At the optB88-vdW level, SbTaN2O (Fmmm) shows a volume of 13.3 Å³/atom.